According to rev-vdW-DF2//r2SCAN+rVV10, the reaction Ru(EtCp)2 → Ru(EtCp)* + EtCp* (Ru(EtCp)2 = bis(ethylcyclopentadienyl)ruthenium) on HfO$_2$($\bar{1}$11) (monoclinic, hydroxylated, terminal OH 2.3/nm², bridging OH 2.3/nm²) (surface cell area 1.31 nm²) (remark: r2SCAN+rVV10 missed its lab check on barriers) has an activation energy E$_a$ referenced to the adsorbed state of 2.60 eV and an energy of the transition state with respect to the separated reactants of 1.74 eV.